Simulation summary

At the PBEsol level, a neutral O vacancy (next to 1 V) in Y6VO12 (space group R-3) (38-atom cell) shows a largest shift of a host atom of 0.596 Å.

According to r2SCAN+rVV10, Mg5Ni (space group P-62m) has a density of states within about 0.4 eV of the Fermi level of 0.423 states/eV per atom.

At the PET-MAD-S 1.6 (machine-learned potential) level, Sr2SnTe3 (space group C2/c) shows an elastic Debye temperature of 203.8 K.

At the HSE12 level, In3N2As (space group Cm) shows a density of states within about 0.4 eV of the Fermi level of 0.049 states/eV per atom.